Task: estimate the r2SCAN result for substitutional aluminum (Al_Ga) with additional hydrogen near the a-Al2O3/a-InGaZnO4 heterointerface (z = 0.4 Å into amorphous InGaZnO4, with z = 0 at interface 1) (remark: one site in one model; this method missed its lab check).
Answer: O-H bond length, charge state +1 0.970 angstrom, harmonic O–H stretching wavenumber in charge state +1 3657 1/cm, O-H stretch wavenumber with anharmonic correction, charge +1 3451 1/cm, harmonic ν̃(O–D) for defect charge +1 2662 1/cm and anharmonic O-D stretching frequency, charge state +1 2553 1/cm